First-principles data

LaOI (P4/nmm), neutral I vacancy, 24-atom cell, from the pure elements by PBE+D3(BJ) => formation energy 3.96 eV
Hf2CSn MAX phase, neutral point defect N_i, 32-atom cell, chemical potentials of the pure elements by LAK (remark: doubtful: it includes the strain energy of another functional's geometry) => formation energy 0.36 eV
HfTiCO (R3m), neutral Hf vacancy, 28-atom cell, from the pure elements by DFT-PBEsol => formation energy 2.94 eV
manganese thiophosphate (C2/m), neutral point defect V_Mn, 30-atom cell, chemical potentials of the pure elements by DFT (r2SCAN) (remark: doubtful: it includes the strain energy of another functional's geometry) => formation energy 3.33 eV
hafnium(IV) silicate (F-43m), neutral point defect V_Si, 24-atom cell, chemical potentials of the pure elements by DFT-PBEsol => formation energy 17.29 eV
B1 rubidium hydride, neutral point defect V_H, H-rich case, periodic cell with 32 atoms by PBE+D3(BJ) (remark: doubtful: it includes the strain energy of another functional's geometry) => formation energy 1.42 eV
HgCdS2 (Cm), neutral point defect V_S (next to 1 Cd and 3 Hg), (10-10) biaxial strain ε = -2.4%, 32-atom cell, relative to the pure elements by SevenNet-0 (machine-learned potential) => formation energy 0.94 eV
AlGaIn2N4 (Pm), neutral point defect V_N (next to 1 Ga and 3 In), 32-atom cell, chemical potentials of the pure elements by DFT-PBEsol (remark: doubtful: it includes the strain energy of another functional's geometry) => formation energy 1.96 eV
Ge4Si3C (R3m), neutral point defect Si_C, 32-atom cell, chemical potentials of the pure elements by DFT (r2SCAN) => formation energy -2.81 eV
zinc blende boron monophosphide, neutral point defect B_i, B-rich case, periodic cell with 54 atoms by DFT (r2SCAN) => formation energy 6.02 eV
Ge7Si (Pmn2_1), neutral point defect Si_Ge (site 5 of 7), Ge-rich case, periodic cell with 32 atoms by SevenNet-0 (machine-learned potential) => formation energy -0.02 eV
Al3PAs2 (Cc), neutral point defect V_P, 36-atom cell, chemical potentials of the pure elements by DFT-PBE (remark: doubtful: it includes the strain energy of another functional's geometry) => formation energy 3.98 eV
B20 cobalt monogermanide, neutral point defect V_Ge, Co-rich case, periodic cell with 32 atoms by DFT (LDA) (remark: doubtful: it includes the strain energy of another functional's geometry) => formation energy 1.84 eV
RbCs5Cl6 (P-3m1), neutral point defect V_Cl (site 1 of 3), 36-atom cell, chemical potentials of the pure elements by r²SCAN+D3(BJ)-ATM (remark: doubtful: it includes the strain energy of another functional's geometry) => formation energy 4.85 eV
Al3N2As (Imm2), neutral point defect V_As, 30-atom cell, chemical potentials of the pure elements by r²SCAN+SOC (remark: doubtful: it includes the strain energy of another functional's geometry) => formation energy 1.49 eV
phosphorus(III) iodide (R-3), neutral point defect F_i, I-rich case, periodic cell with 32 atoms by PBEsol+D3(BJ) (remark: doubtful: it includes the strain energy of another functional's geometry) => formation energy -1.97 eV
TiZrHf2O8 (I-42m), neutral point defect V_O (4-fold site), 24-atom cell, chemical potentials of the pure elements by DFT-PBE (remark: doubtful: it includes the strain energy of another functional's geometry) => formation energy 5.37 eV
Zr4Co4BiSb3 (P-43m), neutral Co interstitial, 24-atom cell, from the pure elements by rSCAN (remark: doubtful: it includes the strain energy of another functional's geometry) => formation energy 1.65 eV
rock salt hafnium(III) nitride (Fm-3m), neutral point defect V_Hf, Hf-rich case, periodic cell with 54 atoms by DFT (r2SCAN) (remark: doubtful) => formation energy 1.43 eV
GeS (R3m), neutral Cu interstitial, 32-atom cell, S-rich by RPBE (remark: doubtful: it includes the strain energy of another functional's geometry) => formation energy 2.07 eV
Ga3AsSb2 (I-4m2), neutral point defect Sb_Ga (next to 4 Sb), 30-atom cell, chemical potentials of the pure elements by DFT (r2SCAN) => formation energy 2.28 eV
PbTiO3 (P4mm), neutral Ti vacancy, 30-atom cell, from the pure elements by DFT-PBE (remark: doubtful: it includes the strain energy of another functional's geometry) => formation energy 11.67 eV
In8TeSSe6 (Cm), neutral point defect Te_i, 32-atom cell, chemical potentials of the pure elements by PBE+D3 (remark: doubtful: it includes the strain energy of another functional's geometry) => formation energy 1.42 eV
Hf4CN3 (Pm-3m), neutral C-on-N antisite, 32-atom cell, from the pure elements by DFT (r2SCAN) => formation energy 1.41 eV
NbMoAl10 (P312), neutral Al vacancy (site 5 of 5), 36-atom cell, from the pure elements by rSCAN (remark: doubtful: it includes the strain energy of another functional's geometry) => formation energy 2.40 eV
TaNbS4 (P63/mmc), neutral S vacancy (next to 3 Ta), 36-atom cell, from the pure elements by PET-OMAD-S (machine-learned potential) (remark: doubtful: it includes the strain energy of another functional's geometry) => formation energy 3.34 eV
Pt2GeSi (Pmma), neutral point defect Ge_Pt (next to 2 Ge and 4 Si), 32-atom cell, chemical potentials of the pure elements by DFT-PBE (remark: doubtful: it includes the strain energy of another functional's geometry) => formation energy 3.84 eV
tetragonal scheelite bismuth vanadium tetraoxide, neutral point defect v_O, 24-atom cell, chemical potentials of the pure elements by DFT-PBEsol => formation energy 4.26 eV
GeSi2N4 (Pm), neutral Ge vacancy (site 1 of 2), 28-atom cell, from the pure elements by DFT-PBEsol => formation energy 9.25 eV
niobium digermanide (P3_212), neutral point defect Nb_Ge, Nb-rich case, periodic cell with 27 atoms by MS2 (remark: doubtful: it includes the strain energy of another functional's geometry) => formation energy 0.80 eV
AlGaP2 (Cm), neutral point defect V_P (site 3 of 6), 36-atom cell, chemical potentials of the pure elements by DFT-PBEsol => formation energy 3.82 eV
SnHfGe2O8 (C222), neutral point defect Sn_Ge, 36-atom cell, chemical potentials of the pure elements by PET-OMat-S (machine-learned potential) => formation energy -0.15 eV